Compound & Symmetry & Case & Method & Result \\
\hline
SrCaVN₃ & C2/c, monoclinic & non-spin-polarized & r2SCAN & ΔH_f -1.40 eV/atom \\
ZrBeC & P-6m2 & - & PBEsol & V/N 10.2 Å³ per atom \\